Calculations on a Zn atom (neighbours O at 1.97, 1.97, 1.99 and 2.01 Å; nearest metal Zn at 2.75 Å; 2.27 Å from the defect) at interstitial H (charge 0; as H on metal; nearest metals Zn at 1.7 Å, In at 2.0 Å, Zn at 2.3 Å, In at 2.8 Å and In at 2.9 Å) in amorphous oxide of In and Zn in the atomic ratio 1:2 with HSE06 on r2SCAN geometries (remark: a learned potential made the glass; the structure isn't a minimum in HSE06; the isotropic part lacks core polarization; this form is never the stable one in HSE06) yield an a_iso(⁶⁷Zn) of -12.2 MHz, a ⁶⁷Zn hyperfine tensor eigenvalue closest to zero of -11.0 MHz, a ⁶⁷Zn hyperfine coupling Ayy (intermediate-magnitude principal value) of -12.1 MHz and a ⁶⁷Zn hyperfine coupling Azz (largest-magnitude principal value) of -13.5 MHz.
Calculations on the reaction O-H* + Ru(PhEt)(Et-chd) → O-Ru(PhEt)(Et-chd·H)* (Ru(PhEt)(Et-chd) = (1-ethyl-1,4-cyclohexadiene)(ethylbenzene)ruthenium) on methylated amorphous SiO2 (a model of SiOCH), with 2.8 Si-CH3 and 1.4 OH per nm² (1.45 nm² cell) with r2SCAN+rVV10 (remark: one patch of a glass that a learned potential made; the slab may have a lower form) yield a r(H–C) for the bond formed, product structure of 1.09 Å and a r(Ru–O) for the bond formed, product structure of 2.07 Å.
With LC-ωPBE-D3(BJ)/SMD//B3LYP-D4, we obtain for the aqueous cleavage of the Ta-N bond of TaO(OH)2-NHTaO(OH)2 (a cluster model of the oxidised surface of a nitride of Ta) by HO2⁻ (keeping its O-O bond) (3 further explicit waters, etchant at 1 mol/L, a path on which the metal first binds the new group) (remark: this method missed its lab check; includes the metal's uptake of water; the metal may hold too few waters; forms with a further bridge, which can be much lower, were left out) a ΔG of the reactant complex vs. separated reactants (25 °C) of -165.3 kJ/mol, a free energy of TS1 (Ta–O formation with H transfer) relative to the isolated reactants at 25 °C of -111.1 kJ/mol, a Gibbs free energy change from the separated reactants to the bond-intact intermediate bearing a new non-water ligand on the metal center at 25 °C of -177.7 kJ/mol, a ΔG_TS2 relative to the free reactants (Ta-N breaking, T = 25 °C) of -125.3 kJ/mol and a G(product complex) − G(separated reactants) at 25 °C of -177.6 kJ/mol.
Calculations on the [ScF(OH)(H2O)4]⁺ cation in water (octahedral, singlet) with B3LYP-D4/C-PCM with no outer waters yield a highest vibrational wavenumber in the harmonic approximation of 3840 1/cm.